Simulation summary

LDA run on NiCoSi4 (space group Pmmn), neutral Co antisite on the Ni site (Co_Ni), supercell of 24 atoms finished: D(E) averaged from about 0.4 eV below to about 0.4 eV above EF = 0.235 states/eV per atom